Calculated properties

compound & space group & theory & result \\
\hline
Sc3ZrSi8 & Pmm2 & DFT (r2SCAN) & density 3.71 g/cm³; energy above competing phases 49 meV/atom; cohesive energy 5.14 eV/atom; states at Fermi level 0.30 per eV per atom \\
GeSbTe3 & R3m & r2SCAN+rVV10 & volume 30 Å³ per atom \\